First-principles data

## LaPt2In (Amm2)
r²SCAN results
absorption cross section per particle volume (C_abs/V) for a small sphere immersed in water, 400 to 700 nm: 14 μm²/μm³
absorption cross section per particle volume (C_abs/V) for a small sphere immersed in water, 700 to 1350 nm: 4.8 μm²/μm³

## SrPd4In2Ga (R-3m)
r²SCAN results
absorption cross section per particle volume (C_abs/V) for a small sphere immersed in water, 400 to 700 nm: 32 μm²/μm³
absorption cross section per particle volume (C_abs/V) for a small sphere immersed in water, 700 to 1350 nm: 3.8 μm²/μm³

## Al4AuYSi2 (R-3m)
r²SCAN results
absorption cross section per particle volume (C_abs/V) for a small sphere immersed in water, 400 to 700 nm: 11 μm²/μm³
absorption cross section per particle volume (C_abs/V) for a small sphere immersed in water, 700 to 1350 nm: 6.4 μm²/μm³

## Au2PtBa2 (C2/m)
r²SCAN results
absorption cross section per particle volume (C_abs/V) for a small sphere immersed in water, 400 to 700 nm: 17 μm²/μm³
absorption cross section per particle volume (C_abs/V) for a small sphere immersed in water, 700 to 1350 nm: 7.8 μm²/μm³